| Crystal | Case | Theory | Remark | Reacting H-O distance at the transition state [Å] | Reacting C-O distance at the transition state [Å] | Reacting C-H distance at the transition state [Å] |
|---|---|---|---|---|---|---|
| amorphous SiO2 with 4.1 OH/nm² | reaction [C5H8N2]H* + RuO4 → [C5H8N2]ORuO2(OH)* at a full inhibitor layer of 1,3-dimethylimidazol-2-ylidene (bound by IMe + H* → C5H9N2*; 0.7 per nm²), simulation cell cross-section 1.45 nm² | r²SCAN+rVV10 | one patch of a glass that a learned potential made; the slab has a lower form | 1.54 | 1.70 | 1.16 |